Calculated properties

DFT (r2SCAN) gives Heusler Pd2TiAl in Fm-3m an ωp of 4.19 eV, a root-mean-square Fermi velocity of 3.51 ×10⁵ m/s and an electrical resistivity times electron MFP of 10.4 ×10⁻¹⁶ Ω m².